First-principles data

* bixbyite indium(III) oxide, carbon-molybdenum pair (C_O–Mo_In), charge state +1, C1 symmetry: HSE06 at r²SCAN's lattice carbon–molybdenum bond distance in the defect center 1.758 Å